DFT results

## Mg2BeHgZn2TeS5 (P1, #1)
r2SCAN results
remark: doubtful
harmonic average of the effective mass of holes over crystal directions: 0.859 m₀

## Mn8N (Fm-3m)
HSE06 results
remark: doubtful: it includes the strain energy of another functional's geometry
formation enthalpy: 0.27 eV atom⁻¹

## Ti-Ir-Ag compound Ti4IrAg (P4/mmm, #123), at 4 GPa
vdW-DF3-opt2 results
V/N: 15.7 Å³ per atom

## MgPbC4N4S4 (I-4, #82)
LDA results
remark: doubtful: it relaxed to a cell whose proportions differ from the given one's by over 8%
calculated smallest direct gap: 2.190 eV

## CdGa4P4Te (R3m, #160)
PBEsol results
remark: without LO-TO splitting
highest optical phonon frequency at Γ: 359 1/cm

## Cu-Ni-Co compound CuNi2Co3 (P4/mmm, #123)
LDA results
total magnetic moment per atom: 1.01 Bohr magnetons per atom

## CdAs2O6 (P-31m, #162)
PET-OMAD-S (machine-learned potential) results
elastic stiffness constant C44: 40.04 GPa
Poisson's ratio (Hill): 0.305
isotropic aggregate VP: 6.107 km s⁻¹
shear sound speed (polycrystalline): 3.232 km s⁻¹
Debye temperature ΘD from the average sound velocity: 478.8 K

## Ru-Cu-Al compound Ru2CuAl3 (P2/m, #10)
r2SCAN results
V/N: 13.1 Å³ per atom

## ordered InP0.6As0.4 (I-4m2, #119)
PBEsol results
formation enthalpy: -0.19 eV atom⁻¹

## scandium zinc indium oxide ScZn3InO6 (R3m, #160)
r2SCAN results
V/N: 12.4 Å³ per atom

## hafnium tantalum niobium carbide HfTa3Nb2C6 (P3m1, #156)
AM05 results
formation enthalpy: -0.71 eV atom⁻¹

## Ti-Zn compound Ti4Zn (I4/mmm, #139)
r2SCAN results
lattice constant a: 2.884 angstrom
unit-cell parameter c: 19.92 angstrom
theoretical density: 5.151 g/cm^3
average nearest-neighbor distance: 2.823 angstrom
shortest center-to-vertex distance in the Zn coordination polyhedron: 2.784 angstrom
longest Zn–neighbour distance in the first coordination sphere: 2.884 angstrom

## Li2SiSe3 (Imm2, #44)
SevenNet-l3i5 (machine-learned potential) results
lowest Γ-point phonon frequency excluding acoustic modes (imaginary reported as negative): 53.20 1/cm

## LaY3Ag2 (P4/mmm)
SG4 results
N(E) within ~0.2 eV of EF: 1.141 states/eV per atom

## Zr-Ag-Ga compound ZrAgGa2 (P4/mmm, #123), -1.5% equibiaxial strain in (001)
PBEsol results
N(E) within ~0.2 eV of EF: 0.354 states/eV per atom
mean Fermi velocity ⟨vF⟩: 6.308 10⁵ m/s
strain energy Es: 4.857 meV atom⁻¹
average of the two in-plane principal stresses (tension taken as positive): -2.985 GPa

## Mg2Cd4S3Se3 (P3m1, #156)
r2SCAN0 results
calculated smallest direct gap: 2.985 eV

## Tl2Ga2Se3Te (R3m)
LDA results
remark: without LO-TO splitting
highest optical phonon frequency at Γ: 285 1/cm

## Ti-Rh compound TiRh (Cmmm, #65)
PBEsol+SOC results
calculated Eg: 0.00 eV
measured: TiRh (phase not stated): band gap = 0 eV (a metal, no gap)

## ordered Sr0.5Ca0.5O (I4_1/amd, #141)
PBEsol results
V/N: 15.3 Å³ per atom

## Nb-Au compound NbAu5 (Cmmm, #65), -2.4% uniaxial deformation along [001], cell otherwise fixed
r2SCAN results
remark: without LO-TO splitting
highest optical phonon frequency at Γ: 176 1/cm

## In2Sb2S3Se3 (R3m)
r2SCAN results
remark: doubtful: it includes the strain energy of another functional's geometry
formation enthalpy: -0.46 eV atom⁻¹

## K2CoF2Br2 (C2/m), +2% biaxial strain in the (001) plane, other dimensions held
PBEsol+DMFT results
largest long-lived d-shell local moment in the paramagnetic state: 2.957 Bohr magnetons
largest instantaneous d-shell moment m_inst: 2.969 Bohr magnetons

## palladium oxide Pd3O8 (R-3, #148)
SevenNet-l3i5 (machine-learned potential) results
Hill shear modulus: 20.44 GPa
E_VRH: 57.10 GPa
elastic stiffness constant C11: 198.7 GPa
elastic stiffness constant C12: 121.3 GPa
elastic stiffness constant C13: 47.61 GPa
elastic stiffness constant C33: 96.18 GPa

## Hg4SSe2Te (Pmm2)
LDA results
Hill shear modulus: 14.90 GPa
E_VRH: 41.02 GPa
Poisson's ratio (Hill): 0.376
isotropic aggregate VP: 3.039 km s⁻¹
shear sound speed (polycrystalline): 1.353 km s⁻¹
Debye temperature ΘD from the average sound velocity: 148.7 K